Simulation summary

* pyridine adsorbed on β-Si3N4(0001) with 6.0 OH and 6.0 NH per nm², non-dissociative adsorption, θ = 0.67 nm⁻²: RPBE-D3//r2SCAN+rVV10 (remark: not checked against measurements; the surface is metastable, as it has a lower form) adsorption energy (negative if bound) -0.73 eV
* α-quartz silica (#154), N_O, charge -1, C1 symmetry, atom: the defect's N, with 2 Si as neighbours: r2SCAN bond angle Si-N-Si 135 degrees